- Al5Ag3 in Pmmm, #47, constrained to the Ag3Sn5 lattice: DFT (PBEsol) DOS near EF (about ±0.2 eV) 0.447 states/eV per atom
- BaEuAg2Cu2Ge4 in C222, -1% uniaxial strain along [001]: DFT (r2SCAN) DOS near EF (about ±0.2 eV) 0.554 states/eV per atom, spin polarisation of the electronic states near the Fermi level 41.05 %, maximum local spin moment 6.828 Bohr magnetons, energy difference ΔE with respect to the unstrained lattice 0.442 meV atom⁻¹, tension-positive uniaxial stress -0.776 GPa
- Al2Fe3Ti in P4/mmm, #123, (001) in-plane biaxial strain of -3.6%, no out-of-plane cell relaxation: DFT (PBEsol) DOS near EF (about ±0.2 eV) 0.935 states/eV per atom, spin polarisation of the electronic states near the Fermi level -44.02 %, maximum local spin moment 0.825 Bohr magnetons, magnetocrystalline anisotropy per atom (positive favours an easy axis over an easy plane) 0.007 meV atom⁻¹, uniaxial magnetocrystalline anisotropy constant Ku (positive for easy axis) 0.100 MJ/m³, orbital magnetic moment of the most magnetic element 0.024 Bohr magnetons
- ScGe2 in Cmcm, #63: DFT-LDA DOS near EF (about ±0.2 eV) 0.408 states/eV per atom
- UFe3B2 in P6/mmm, +1.5% biaxial strain in the (0001) plane: rSCAN DOS near EF (about ±0.2 eV) 0.512 states/eV per atom, energy difference ΔE with respect to the unstrained lattice 8.212 meV atom⁻¹, mean biaxial stress (tension positive) 8.188 GPa
- IrTa in Pnma, #62, constrained to the TaCo lattice: BEEF-vdW DOS near EF (about ±0.2 eV) 0.482 states/eV per atom
- Pt4Pd in C2/m, #12, under 8 GPa pressure: vdW-DF-cx DOS near EF (about ±0.2 eV) 1.768 states/eV per atom
- Hf2TaSi2 in P4/mbm: DFT (PBEsol) DOS near EF (about ±0.2 eV) 0.377 states/eV per atom
- Re3S4Te2 in P3m1, #156: r²SCAN+D3(BJ) DOS near EF (about ±0.2 eV) 0.740 states/eV per atom
- Al4RuPt2 in R3m, #160, constrained to the Ni2RuAl4 lattice: DFT (r2SCAN) (remark: doubtful: the average over energy may be far from the value at the Fermi level itself, and can even change the other way) DOS near EF (about ±0.2 eV) 0.510 states/eV per atom
- ScNi4In in F-43m: DFT (PBEsol) DOS near EF (about ±0.2 eV) 0.734 states/eV per atom
- NiLaAs2 in P4/nmm, #129: optB88-vdW DOS near EF (about ±0.2 eV) 0.747 states/eV per atom
- SrNi2P2 in I4/mmm: mBEEF DOS near EF (about ±0.2 eV) 0.581 states/eV per atom
- InPt4Ce in F-43m, #216, -1% biaxial strain parallel to (001): DFT (r2SCAN) (remark: doubtful: the average over energy may be far from the value at the Fermi level itself, and can even change the other way) DOS near EF (about ±0.2 eV) 0.741 states/eV per atom
- RuPtPdCu in F-43m: DFT (r2SCAN) DOS near EF (about ±0.2 eV) 0.701 states/eV per atom, average Fermi velocity 2.877 10⁵ m/s, spin polarisation of the electronic states near the Fermi level -36.72 %, maximum local spin moment 2.247 Bohr magnetons
- ZnLa in Pm-3m, #221: DFT (PBEsol) DOS near EF (about ±0.2 eV) 1.013 states/eV per atom, average Fermi velocity 4.253 10⁵ m/s